SOGGA11 run on HfNb3Si2C6 [P3m1], constrained to the HfTi3Si2C6 lattice finished: density of states within about 0.4 eV of the Fermi level = 0.379 states/eV per atom